Simulation summary

DFT-r2SCAN predicts that Na3GaB4O9 [P2_1/m, #11] has an rms vibrational amplitude of sodium along a single axis at T = 0 K of 0.066 Å, an rms vibrational amplitude of gallium along a single axis at T = 0 K of 0.038 Å, an rms vibrational amplitude of boron along a single axis at T = 0 K of 0.052 Å and an rms vibrational amplitude of oxygen along a single axis at T = 0 K of 0.056 Å.
DFT-r2SCAN gives silver fluoborate (AgBF4) [Pnma, #62] an rms vibrational amplitude of silver along a single axis at T = 0 K of 0.052 Å, an rms vibrational amplitude of boron along a single axis at T = 0 K of 0.060 Å and an rms vibrational amplitude of fluorine along a single axis at T = 0 K of 0.076 Å.
DFT-r2SCAN predicts that Lu2ZnO4 [C2/m, #12] has an rms vibrational amplitude of lutetium along a single axis at T = 0 K of 0.029 Å, an rms vibrational amplitude of zinc along a single axis at T = 0 K of 0.047 Å and an rms vibrational amplitude of oxygen along a single axis at T = 0 K of 0.054 Å.
DFT-r2SCAN gives scandium orthotantalate (ScTaO4) [P2_1/c, #14] an rms vibrational amplitude of scandium along a single axis at T = 0 K of 0.042 Å, an rms vibrational amplitude of tantalum along a single axis at T = 0 K of 0.028 Å and an rms vibrational amplitude of oxygen along a single axis at T = 0 K of 0.054 Å.
DFT-r2SCAN gives ordered Hf0.25Ti0.75O2 [P-1, #2] an rms vibrational amplitude of hafnium along a single axis at T = 0 K of 0.027 Å, an rms vibrational amplitude of titanium along a single axis at T = 0 K of 0.039 Å and an rms vibrational amplitude of oxygen along a single axis at T = 0 K of 0.054 Å.
DFT-r2SCAN predicts that Cs2PtH6 [Fm-3m, #225] has an rms vibrational amplitude of cesium along a single axis at T = 0 K of 0.052 Å, an rms vibrational amplitude of platinum along a single axis at T = 0 K of 0.042 Å and an rms vibrational amplitude of hydrogen along a single axis at T = 0 K of 0.151 Å.
DFT-r2SCAN predicts that Zr4RhZn [P4/mmm, #123] has an rms vibrational amplitude of zirconium along a single axis at T = 0 K of 0.037 Å, an rms vibrational amplitude of rhodium along a single axis at T = 0 K of 0.044 Å and an rms vibrational amplitude of zinc along a single axis at T = 0 K of 0.048 Å.
DFT-r2SCAN gives Sr2MnN3 [Cmce] an rms vibrational amplitude of strontium along a single axis at T = 0 K of 0.040 Å, an rms vibrational amplitude of manganese along a single axis at T = 0 K of 0.036 Å and an rms vibrational amplitude of nitrogen along a single axis at T = 0 K of 0.061 Å.
DFT-r2SCAN predicts that CsK2PdF5 [P4/mbm, #127] has an rms vibrational amplitude of cesium along a single axis at T = 0 K of 0.047 Å, an rms vibrational amplitude of potassium along a single axis at T = 0 K of 0.060 Å, an rms vibrational amplitude of palladium along a single axis at T = 0 K of 0.040 Å and an rms vibrational amplitude of fluorine along a single axis at T = 0 K of 0.074 Å.
r2SCAN+rVV10 gives orthorhombic europous iodide [Pbca, #61] an rms vibrational amplitude of europium along a single axis at T = 0 K of 0.043 Å and an rms vibrational amplitude of iodine along a single axis at T = 0 K of 0.047 Å.
DFT-r2SCAN gives CeFeGe3 [I4mm, #107] an rms vibrational amplitude of cerium along a single axis at T = 0 K of 0.036 Å, an rms vibrational amplitude of iron along a single axis at T = 0 K of 0.039 Å and an rms vibrational amplitude of germanium along a single axis at T = 0 K of 0.043 Å.
r2SCAN+U+rVV10 gives InCrCl6 [C2, #5] an rms vibrational amplitude of indium along a single axis at T = 0 K of 0.042 Å, an rms vibrational amplitude of chromium along a single axis at T = 0 K of 0.046 Å and an rms vibrational amplitude of chlorine along a single axis at T = 0 K of 0.058 Å.
r2SCAN+rVV10 gives CaY2Te4 [Imma, #74] an rms vibrational amplitude of calcium along a single axis at T = 0 K of 0.054 Å, an rms vibrational amplitude of yttrium along a single axis at T = 0 K of 0.043 Å and an rms vibrational amplitude of tellurium along a single axis at T = 0 K of 0.040 Å.
r2SCAN+rVV10 gives ordered Ga0.5Al0.5Bi [R3m, #160] an rms vibrational amplitude of gallium along a single axis at T = 0 K of 0.048 Å, an rms vibrational amplitude of aluminum along a single axis at T = 0 K of 0.056 Å and an rms vibrational amplitude of bismuth along a single axis at T = 0 K of 0.037 Å.
DFT-r2SCAN gives Gd4Ru6O19 [I23, #197] an rms vibrational amplitude of gadolinium along a single axis at T = 0 K of 0.036 Å, an rms vibrational amplitude of ruthenium along a single axis at T = 0 K of 0.029 Å and an rms vibrational amplitude of oxygen along a single axis at T = 0 K of 0.055 Å.
DFT-r2SCAN gives MgS2 [Pa-3, #205] an rms vibrational amplitude of magnesium along a single axis at T = 0 K of 0.058 Å and an rms vibrational amplitude of sulfur along a single axis at T = 0 K of 0.051 Å.
DFT-r2SCAN predicts that Mg3WN3 [Cmcm, #63] has an rms vibrational amplitude of magnesium along a single axis at T = 0 K of 0.050 Å, an rms vibrational amplitude of tungsten along a single axis at T = 0 K of 0.028 Å and an rms vibrational amplitude of nitrogen along a single axis at T = 0 K of 0.051 Å.
DFT-r2SCAN gives ordered Cd0.5Zn0.5Se0.5S0.5 [P3m1, #156] an rms vibrational amplitude of cadmium along a single axis at T = 0 K of 0.047 Å, an rms vibrational amplitude of zinc along a single axis at T = 0 K of 0.050 Å, an rms vibrational amplitude of selenium along a single axis at T = 0 K of 0.045 Å and an rms vibrational amplitude of sulfur along a single axis at T = 0 K of 0.052 Å.
DFT-r2SCAN gives SrSnF6 [R-3, #148] an rms vibrational amplitude of strontium along a single axis at T = 0 K of 0.045 Å, an rms vibrational amplitude of tin along a single axis at T = 0 K of 0.040 Å and an rms vibrational amplitude of fluorine along a single axis at T = 0 K of 0.082 Å.
DFT-r2SCAN gives Cd4Al6O12Te [I-43m] an rms vibrational amplitude of cadmium along a single axis at T = 0 K of 0.041 Å, an rms vibrational amplitude of aluminum along a single axis at T = 0 K of 0.044 Å, an rms vibrational amplitude of oxygen along a single axis at T = 0 K of 0.058 Å and an rms vibrational amplitude of tellurium along a single axis at T = 0 K of 0.039 Å.
r2SCAN+U predicts that BaLaCrO4 [I4mm, #107] has an rms vibrational amplitude of barium along a single axis at T = 0 K of 0.033 Å, an rms vibrational amplitude of lanthanum along a single axis at T = 0 K of 0.034 Å, an rms vibrational amplitude of chromium along a single axis at T = 0 K of 0.036 Å and an rms vibrational amplitude of oxygen along a single axis at T = 0 K of 0.060 Å.
r2SCAN+rVV10 gives B1 strontium monoselenide an rms vibrational amplitude of strontium along a single axis at T = 0 K of 0.043 Å and an rms vibrational amplitude of selenium along a single axis at T = 0 K of 0.044 Å.
r2SCAN+U predicts that Ba3MnSb2O6 [P-3m1, #164] has an rms vibrational amplitude of barium along a single axis at T = 0 K of 0.038 Å, an rms vibrational amplitude of manganese along a single axis at T = 0 K of 0.043 Å, an rms vibrational amplitude of antimony along a single axis at T = 0 K of 0.034 Å and an rms vibrational amplitude of oxygen along a single axis at T = 0 K of 0.065 Å.
r2SCAN+U predicts that calcite-type vanadium(III) borate has an rms vibrational amplitude of vanadium along a single axis at T = 0 K of 0.036 Å, an rms vibrational amplitude of boron along a single axis at T = 0 K of 0.050 Å and an rms vibrational amplitude of oxygen along a single axis at T = 0 K of 0.051 Å.